DFT results

Formula, Space group, Theory, Result
YAu, Cmcm, DFT-r2SCAN, 44 component of the elastic stiffness tensor in Voigt notation 32.1 GPa; 55 component of the elastic stiffness tensor in Voigt notation 47.6 GPa; 66 component of the elastic stiffness tensor in Voigt notation 2.2 GPa
C8H12CdN6S4, P21/c, r2SCAN+SOC, hole-band spin splitting 0.00 meV; coefficient α of the SOC-induced valence-band spin splitting 0.00 eV Å; spin-orbit-induced spin splitting in the conduction band 0.00 meV; coefficient α of the linear-in-k spin splitting in the conduction band 0.00 eV Å